DFT results

crystal & symmetry & case & method & remark & result \\
\hline
Pt(PF₃)₃ on the (111) surface of platinum & - & - & rev-vdW-DF2 & this method missed its lab check; some starts fell apart, so it may be short-lived & reaction energy to form it from solid platinum and gaseous HF, PH₃ and H₂ -7.32 eV \\
rutile GeO₂ & P4₂/mnm & Cd on the Ge site (CdGe), charge -1, spin 1/2, about D2h symmetry, nucleus: Ge with 6 O at 1.79 to 1.93 Å, 3.48 Å from the atom with the most spin, mean of 4 alike & r2SCAN on HSE06 geometries & - & CQ(⁷³Ge) 39.0 MHz; spin density integrated over the atom's Voronoi cell 0.000 electrons \\
an O vacancy with added 2 F near the interface of Si4O5N2 on Si(001) & - & 0.6 Å into the Si from interface 2 & HISS & one site in one model; a nearby site is lower; a lower state of another sort isn't counted; not checked against measurements & ΔE_pass (molecular F₂ reference, EF at Si midgap, negative if exothermic) -7.85 eV; passivation reaction energy (negative if exothermic) from 2 HF, releasing H2 (Fermi level at mid-gap of Si) -1.76 eV \\
wurtzite AlN alloyed with In and La at 16.7% and 16.7% of the cation sites, respectively & - & stress-free, one quasi-random Al32In8La8N48 cell, single domain & LDA & the same calculation in r2SCAN+rVV10 missed its lab check & d33 7.5 pm/V; d31 -3.8 pm/V; d15 -8.4 pm/V; d33,f (clamped film, along c) 4.79 pm/V \\